Simulation summary

crystal & space group & system & method & remark & result & experiment \\
\hline
ZrNi5As & P4/mmm, no. 123 & Sn at the As position (Sn_As), 1/4 substitution & DFT (r2SCAN) & - & cell length a 3.750 Å; unit-cell parameter c 6.644 Å; average bond length at the dopant site (8 nearest neighbors) 2.476 Å; atomic volume change ΔΩ/Ω_0 2.220 % & - \\
ScCuOS & P4/nmm & - & hybrid DFT (HSE06) & - & cell length a 3.630 Å; unit-cell parameter c 8.303 Å; calculated density 4.751 g/cm^3; average nearest-neighbour interatomic distance 2.240 Å; minimum nearest-neighbour distance 2.077 Å & - \\
Sr2Pt3AuSi4 & P-4m2, no. 115 & Ga at the Au position (Ga_Au), 1/4 substitution & DFT (r2SCAN) & - & cell length a 4.321 Å; unit-cell parameter c 9.972 Å; average bond length at the dopant site (4 nearest neighbors) 2.538 Å; atomic volume change ΔΩ/Ω_0 -0.291 % & - \\
Heusler FeCo2Ga & - & Nb at the Ga position (Nb_Ga), 1/8 substitution & DFT (r2SCAN) & - & cell length a 5.710 Å; average bond length at the dopant site (8 nearest neighbors) 2.484 Å; atomic volume change ΔΩ/Ω_0 2.041 % & - \\
Ti2NbPt3 & Imma, no. 74 & - & DFT (r2SCAN) & - & cell length a 3.973 Å; cell length b 7.926 Å; unit-cell parameter c 11.90 Å; calculated density 13.72 g/cm^3; average nearest-neighbour interatomic distance 2.768 Å; minimum nearest-neighbour distance 2.738 Å & - \\
Y3Al4Ge2 & P31m & - & DFT (r2SCAN) & - & cell length a 7.105 Å; unit-cell parameter c 4.173 Å & - \\
CrTi2ZrN4 & R3m, no. 160 & C at the N position (C_N) (next to 3 Cr and 3 Ti), 1/16 substitution & DFT-PBEsol & - & cell length a 3.048 Å; unit-cell parameter c 28.98 Å; average bond length at the dopant site (6 nearest neighbors) 2.073 Å; atomic volume change ΔΩ/Ω_0 0.412 % & - \\
LaY2Pd9 & P4/mmm, no. 123 & - & DFT (r2SCAN) & - & cell length a 4.134 Å; unit-cell parameter c 12.37 Å & - \\
Ca4MgAg5 & P4/mmm, no. 123 & Sc at the Ca position (Sc_Ca) (8-fold site), 1/16 substitution & DFT (r2SCAN) & - & cell length a 3.590 Å; unit-cell parameter c 18.14 Å; average bond length at the dopant site (8 nearest neighbors) 2.944 Å; atomic volume change ΔΩ/Ω_0 -1.147 % & - \\
CrPS3Te & - & Co substituting for Cr in a sheet, 1 in 6 & DFT-PBEsol & - & cell length a 7.419 Å; cell length b 11.70 Å; distance between the outermost atomic planes 3.574 Å; average bond length at the dopant site (8 nearest neighbors) 2.527 Å; areal strain based on area per atom -0.709 % & - \\
Zn3Se2Te & P6_3mc, no. 186 & - & DFT (r2SCAN) & - & cell length a 4.108 Å; unit-cell parameter c 20.24 Å; calculated density 5.408 g/cm^3; average nearest-neighbour interatomic distance 2.484 Å; minimum nearest-neighbour distance 2.450 Å & - \\
Pt2Si & P31m, no. 157 & Zn at the Pt position (Zn_Pt) (11-fold site), 1/18 substitution & DFT-PBEsol & - & cell length a 6.510 Å; unit-cell parameter c 3.519 Å; average bond length at the dopant site (11 nearest neighbors) 2.770 Å; atomic volume change ΔΩ/Ω_0 -0.030 % & - \\
PtAl4Ge & - & (101)-oriented film, roughly 14 angstroms thick, using the ordered phase's crystallographic axes & DFT-PBEsol & - & cell length a 4.275 Å; cell length b 7.227 Å; average nearest-neighbour interatomic distance 2.515 Å; distance between the outermost atomic planes 11.79 Å & - \\
Ge5Si2C9 & P1, no. 1 & Sb at the Ge position (Sb_Ge) (site 2 of 5), 1/15 substitution & DFT (r2SCAN) & - & cell length a 2.837 Å; cell length b 6.042 Å; unit-cell parameter c 11.14 Å; average bond length at the dopant site (3 nearest neighbors) 2.156 Å; atomic volume change ΔΩ/Ω_0 1.058 % & - \\
Mg2ZrPb & P4/mmm & - & DFT (r2SCAN) & - & cell length a 4.408 Å; unit-cell parameter c 4.532 Å; calculated density 6.543 g/cm^3; average nearest-neighbour interatomic distance 3.117 Å; mean interatomic distance between zirconium and its 12 nearest neighbouring atoms 3.147 Å & - \\
Ti2ZnO & P2_1/m, no. 11 & - & DFT (r2SCAN) & - & cell length a 2.910 Å; cell length b 4.083 Å; unit-cell parameter c 8.524 Å & - \\
GaAl4N5 & I4/m, no. 87 & - & hybrid DFT (HSE06) & - & cell length a 6.439 Å; unit-cell parameter c 4.068 Å; calculated density 4.878 g/cm^3; average nearest-neighbour interatomic distance 2.008 Å; mean interatomic distance between gallium and its 6 nearest neighbouring atoms 2.063 Å & - \\
WAlN2 & P3m1, no. 156 & - & DFT (r2SCAN) & - & cell length a 3.017 Å; unit-cell parameter c 11.28 Å & - \\
V2GaC & P63/mmc & Y substituting for V, 6.25% Y & DFT (r2SCAN) & - & cell length a 2.955 Å; unit-cell parameter c 12.97 Å; average bond length at the dopant site (3 nearest neighbors) 2.313 Å; atomic volume change ΔΩ/Ω_0 4.039 % & - \\
Bi2Te3-type In2Te3 & R-3m & - & r2SCAN+D3(BJ) & - & cell length a 4.269 Å; unit-cell parameter c 29.37 Å; calculated density 6.583 g/cm^3; average nearest-neighbour interatomic distance 2.932 Å; mean spacing of neighbouring layers 9.789 Å & a = 4.27, c = 29.65 Å (tetradymite type, high-pressure phase); In2Te3 (sphalerite, F-43m): density 5.8 g/cm³ (high-temperature form) \\
ReOF2 & - & Mn substituting for Re in a sheet, 1 in 8 & DFT (r2SCAN) & - & cell length a 3.700 Å; cell length b 5.466 Å; distance between the outermost atomic planes 4.615 Å; average bond length at the dopant site (4 nearest neighbors) 1.845 Å; areal strain based on area per atom -0.501 % & - \\
L12 Pt3Sn & - & Cd at the Sn position (Cd_Sn), 1/8 substitution & DFT (r2SCAN) & - & cell length a 4.021 Å; average bond length at the dopant site (12 nearest neighbors) 2.851 Å; atomic volume change ΔΩ/Ω_0 -0.307 % & - \\
InMnTiS3 & Cmcm, no. 63 & - & DFT-PBEsol & not the ground state & cell length a 3.388 Å; cell length b 12.81 Å; unit-cell parameter c 9.456 Å & - \\
Ga4NP2As & P-4m2, no. 115 & Si at the As position (Si_As), 1/4 substitution & DFT (r2SCAN) & - & cell length a 3.718 Å; unit-cell parameter c 10.53 Å; average bond length at the dopant site (4 nearest neighbors) 2.370 Å; atomic volume change ΔΩ/Ω_0 -0.244 % & - \\